First-principles data

- AcCrGe3 [P63/mmc], (10-10) surface: r2SCAN workfunction 3.63 eV
- orthorhombic PtGeTe [No. 29], (010)-oriented surface: r2SCAN+rVV10 workfunction 5.09 eV
- tetragonal Cr₃Ge [No. 123], (101)-oriented surface: r2SCAN workfunction 3.94 eV
- cubic BaCu₂Ni₂F₁₂ [No. 201], (100)-oriented surface: r2SCAN+U workfunction 7.54 eV
- monoclinic Y₆FeNi [No. 11], (110)-oriented surface: r2SCAN workfunction 3.33 eV
- FeRu [P63/mmc], (10-11) surface: r2SCAN workfunction 4.60 eV
- tetragonal MnGaAs₂ [No. 122], (103)-oriented surface: r2SCAN workfunction 5.13 eV
- monoclinic Y₂VMnC₃ [No. 12], (101)-oriented surface: r2SCAN workfunction 3.11 eV
- tetragonal Cr₅B₃ [No. 140], (001)-oriented surface, spin-unpolarized: r2SCAN workfunction 4.75 eV [observed: Cr5B3 (I4/mcm): work function = 2.74 eV (298 K)]
- orthorhombic InSn₂As [No. 59], (110)-oriented surface: r2SCAN+rVV10 workfunction 4.27 eV
- cubic V₆InGa [No. 200], (201)-oriented surface: r2SCAN workfunction 3.98 eV
- CaNi4Si4 [I4/m], (130) surface, no spin: r2SCAN workfunction 4.19 eV
- NaCl-type tin monosulfide, (110)-oriented surface: r2SCAN+rVV10 workfunction 4.04 eV [observed: SnS (Pnma): work function = 4.32 eV (single crystal, 300 K, XPS secondary electron cutoff)]
- B2 RuGa [No. 221], (210)-oriented surface: r2SCAN workfunction 4.42 eV
- tetragonal TiW₄SiB₂ [No. 140], (100)-oriented surface: r2SCAN workfunction 4.37 eV
- trigonal Pt₃AlO₂ [No. 164], (01-12)-oriented surface: r2SCAN workfunction 5.19 eV
- orthorhombic Ti₂Mn₂FeAl [No. 63], (101)-oriented surface: r2SCAN workfunction 4.21 eV
- PdTi2O6 [Cmmm], (010) surface: r2SCAN workfunction 7.12 eV
- Ti2Si [I4/mcm], (111) surface: r2SCAN workfunction 3.92 eV
- tetragonal Mn₆GeSi [No. 123], (113)-oriented surface: r2SCAN workfunction 4.36 eV
- FePd2Ga7 [I4/mmm], (110) surface: r2SCAN workfunction 4.20 eV
- orthorhombic WMn₂B₂C [No. 65], (111)-oriented surface: r2SCAN workfunction 4.57 eV
- Pb2ReTcO6 [Imma], (010) surface: r2SCAN workfunction 4.17 eV
- tetragonal Mn₄Ir₃Al₄ [No. 123], (001)-oriented surface: r2SCAN workfunction 4.02 eV
- Zr5CSb3 [P63/mcm], (21-30) surface: r2SCAN workfunction 4.12 eV
- HfMn2B4 [Immm], (112) surface: r2SCAN workfunction 4.36 eV
- cubic Ta₄Si₃ [No. 220], (100)-oriented surface: r2SCAN workfunction 4.48 eV
- monoclinic NbMoAs₂ [No. 11], (10-1)-oriented surface: r2SCAN workfunction 4.53 eV
- trigonal Y₂HfH₇ [No. 164], (01-11)-oriented surface: r2SCAN workfunction 2.91 eV
- monoclinic thorium monocarbide [No. 12], (110)-oriented surface: r2SCAN workfunction 2.28 eV
- tetragonal Nb₂Mn [No. 136], (110)-oriented surface: r2SCAN workfunction 3.92 eV
- orthorhombic LaThCo₄B₄ [No. 65], (041)-oriented surface, spin-unpolarized: r2SCAN workfunction 3.43 eV